Calculated properties

[GFN1-xTB (tight binding)] WMoSe2S2 (P-6m2), (4+4) SL: elastic stiffness coefficient c33 = 82.04 GPa, elastic stiffness coefficient c44 = 10.85 GPa, polycrystalline Poisson's ratio ν (Hill average) = 0.259